crystal  space group  case  functional  remark  result
HgRh2Se4  Fd-3m  Rh vacancy  HSE06  further charges may be stable  (-/+) thermodynamic transition level above the valence band edge 0.34 eV; (-/+) thermodynamic transition level below the conduction band edge 0.61 eV; (2-/-) thermodynamic transition level above the valence band edge 0.57 eV; (2-/-) thermodynamic transition level below the conduction band edge 0.38 eV; (3-/2-) thermodynamic transition level above the valence band edge 0.73 eV; (3-/2-) thermodynamic transition level below the conduction band edge 0.22 eV
GeAsSe  C2/m  As vacancy  DD-RSH-CAM  -  (0/+) thermodynamic transition level above the valence band edge 0.30 eV; (0/+) thermodynamic transition level below the conduction band edge 0.85 eV; (-/0) thermodynamic transition level above the valence band edge 0.44 eV; (-/0) thermodynamic transition level below the conduction band edge 0.71 eV
pseudobrookite magnesium dititanate  -  O_i center  r2SCAN with HSE06 band edges  further charges may be stable  (2+/3+) thermodynamic transition level above the valence band edge 0.56 eV
Li1 O8 Ta3  C2/c, no. 15  W_Ta center, site 8f at 0.24 0.09 0.75  r2SCAN with HSE06 band edges  -  (3-/2-) thermodynamic transition level above the valence band edge 4.79 eV; (3-/2-) thermodynamic transition level below the conduction band edge 0.15 eV
As4 Be1 Mg1 Sn2  I-4, no. 82  Li_Be center  HSE06  -  (-/0) thermodynamic transition level above the valence band edge 0.04 eV; (-/0) thermodynamic transition level below the conduction band edge 1.23 eV